Calculations on (0001)-oriented wurtzite Al0.86B0.14N between short-circuited nitrogen-terminated TaN(111) electrodes (8 cation planes thick, ordered alloy with zigzag chains of the rarer cation, rock-salt TaN strained to fit the film, single domain, at the interface that the polarization points away from) with r2SCAN+rVV10 (remark: not checked against measurements; an electrode reconstructed; an interface reacted) yield an areal density of contacts from the film's Al to the electrode's Ta of 16.1 per nm², a shortest length of contacts from the film's Al to the electrode's Ta of 2.82 Å and a mean length of contacts from the film's Al to the electrode's Ta of 3.25 Å.